DFT results

We ran r2SCAN+rVV10 on a zero-bias junction of FE HfO2(111) (Pca2_1) with N-terminated WN(0001) on both sides (6 cation planes thick, NiAs-type WN strained to fit the film, abrupt single-domain model, polarization counted from cubic fluorite, at the interface that the polarization points away from) (remark: not checked against measurements; the electrode is strained by up to 5.0%; an electrode reconstructed) and found that its areal density of contacts from the film's O to the electrode's W is 4.5 per nm², its shortest length of contacts from the film's O to the electrode's W is 2.00 Å, its mean length of contacts from the film's O to the electrode's W is 2.02 Å, its areal density of contacts from the film's Hf to the electrode's W is 6.7 per nm², its shortest length of contacts from the film's Hf to the electrode's W is 3.08 Å and its mean length of contacts from the film's Hf to the electrode's W is 3.58 Å.
We ran r2SCAN+rVV10 on a shorted FeCAP made of (001)-oriented Pca21 Hf0.5Zr0.5O2 and W(110) electrodes (8 cation planes thick, ordered alloy, bcc W strained to fit the film, abrupt single-domain model, polarization counted from cubic fluorite, with Al in place of all the outermost cations and 1/2 O removed for each outermost cation at its top interface, polarized away from the top interface, at the interface that the polarization points away from) (remark: not checked against measurements; the film reconstructed here) and found that its areal density of contacts from the film's O to the electrode's W is 12.6 per nm², its shortest length of contacts from the film's O to the electrode's W is 2.03 Å, its mean length of contacts from the film's O to the electrode's W is 2.14 Å, its areal density of contacts from the film's Al to the electrode's W is 12.6 per nm², its shortest length of contacts from the film's Al to the electrode's W is 2.80 Å and its mean length of contacts from the film's Al to the electrode's W is 2.99 Å.
When a zero-bias junction of FE ZrO2(001) (Pca2_1) with W-terminated WN(0001) on both sides (8 cation planes thick, NiAs-type WN strained to fit the film, abrupt single-domain model, polarization counted from cubic fluorite, at the interface that the polarization points toward) is calculated with r2SCAN+rVV10 (remark: not checked against measurements; the electrode is strained by up to 6.8%), the areal density of contacts from the film's O to the electrode's W is 7.5 per nm², the shortest length of contacts from the film's O to the electrode's W is 2.03 Å, the mean length of contacts from the film's O to the electrode's W is 2.04 Å, the areal density of contacts from the film's Zr to the electrode's W is 37.5 per nm², the shortest length of contacts from the film's Zr to the electrode's W is 2.90 Å and the mean length of contacts from the film's Zr to the electrode's W is 3.43 Å.